According to r²SCAN+rVV10, Rb2U2SnSe6 [C2/m] has a volume of 33.7 Å³ per atom. At the r2SCAN meta-GGA level, Ge$_{2}$Ru$_{2}$Y$_{3}$ [No. 57] shows a volume of 20.6 Å³ per atom. At the r2SCAN meta-GGA level, BaF$_{5}$Pu [No. 123] shows a volume of 15.1 Å³ per atom. According to r2SCAN meta-GGA, AuPd$_{3}$Sn$_{6}$ [No. 166] has a volume of 22.2 Å³ per atom. According to r2SCAN meta-GGA, AsHfSbTi [No. 164] has a volume of 20.4 Å³ per atom. According to r2SCAN meta-GGA, GaInMg [No. 216] has a volume of 22.6 Å³ per atom. According to r2SCAN meta-GGA, N$_{4}$Ti$_{3}$V [No. 221] has a volume of 9.4 Å³ per atom. At the r2SCAN meta-GGA level, AuLa$_{6}$Ru$_{2}$ [No. 12] shows a volume of 28.2 Å³ per atom. At the r2SCAN meta-GGA level, As$_{4}$NiPd$_{3}$Zr$_{3}$ [No. 6] shows a volume of 17.7 Å³ per atom. At the r2SCAN meta-GGA level, Nb$_{2}$PdTa$_{2}$ [No. 139] shows a volume of 17.4 Å³ per atom. At the r²SCAN+U level, Fe$_{3}$Mg$_{2}$O$_{8}$ [No. 12] shows a volume of 10.5 Å³ per atom. According to r2SCAN meta-GGA, CeIn$_{2}$Pd [No. 63] has a volume of 23.3 Å³ per atom.